Calculated properties

Q: What does r2SCAN+rVV10 with HSE06 band edges give for the sulfur self-interstitial (S(i)) in Rb2Pt3S4 (space group #69) (in the growth regime where the defect forms most readily) (remark: further charges may be stable)?
A: The formation energy with Fermi level at valence band top (charge 0) is 1.79 eV, the formation energy with Fermi level at valence band top (charge -1) is 4.26 eV and the formation energy with Fermi level at valence band top (charge -2) is 6.87 eV.

Task: estimate the r2SCAN with HSE06 band edges result for an interstitial hydrogen atom (H(i)) in Mg2Te2O7 (space group #8) (host decomposition products as atomic reservoirs).
Answer: formation energy with Fermi level at valence band top (charge +1) -1.30 eV and formation energy with Fermi level at valence band top (charge -1) 4.87 eV

Q: What does r2SCAN+rVV10 with HSE06 band edges give for an antimony-on-indium antisite (Sb(In)) in ordered In0.5Al0.5Sb (space group #160) (in the growth regime where the defect forms most readily)?
A: The formation energy with Fermi level at valence band top (charge +2) is 0.64 eV, the formation energy with Fermi level at valence band top (charge +1) is 0.93 eV, the formation energy with Fermi level at valence band top (charge 0) is 1.65 eV, the formation energy with Fermi level at valence band top (charge -1) is 2.83 eV and the formation energy with Fermi level at valence band top (charge -2) is 4.05 eV.

Task: estimate the r2SCAN with HSE06 band edges result for Li on Zn's site in Ba2ZnSi2O7 (space group C2/c) (in the growth that favours it most) (remark: further charges may be stable).
Answer: formation energy with Fermi level at valence band top (charge 0) 1.37 eV and formation energy with Fermi level at valence band top (charge -1) 2.90 eV